DFT results

Formula; System; Theory; Remark; Relative energy (polar phase set to zero) [meV per 5-atom cell]
an α-In2Se3-type monolayer of Ga2SeTe2 (Te-Ga-Se-Ga-Te from the bottom); in a form that is polar, but stacked as AbBaC, on the polar form's lattice; r²SCAN; "not checked against measurements; the gap closes away from the polar form, so it's sensitive to the k-mesh; the polar form is unstable"; 19.17
an α-In2Se3-type monolayer of GaInS2Se (S-Ga-Se-In-S from the bottom); the polar form is the one with its fourfold metal below, in a form that is polar, but stacked as AbBaC, on the polar form's lattice; LDA; not checked against measurements; 0.61
1L GaInTe₃ (α-In₂Se₃ prototype, bottom→top Te-Ga-Te-In-Te); top-tetrahedral reversed form strained to the lattice of the bottom-tetrahedral polar form; LDA; "not checked against measurements; the gap closes away from the polar form, so it's sensitive to the k-mesh; the reversed form is unstable"; 297.80